Calculated properties

Crystal	Case	Functional	Remark	Principal ²⁷Al hyperfine value (smallest in size) [MHz]	Principal ²⁷Al hyperfine value (middle in size) [MHz]	Principal ²⁷Al hyperfine value (largest in size) [MHz]
AlN (aluminium nitride)	hafnium–scandium complex (Hf_Al–Sc_Al), charge -1, spin 1, about Cs symmetry, nucleus: Al with 4 N at 1.80 to 1.91 Å, 3.2 Å from the atom with the most spin, mean of 2 alike	HSE06	the isotropic part lacks core polarization	12.0	12.9	14.8
sapphire (aluminum(III) oxide)	ruthenium at the aluminum position (Ru_Al), charge +1, spin 1, about C1 symmetry, nucleus: Al with 6 O at 1.83 to 2.02 Å, 2.85 Å from the atom with the most spin	HSE06	the isotropic part lacks core polarization	6.13	6.28	9.11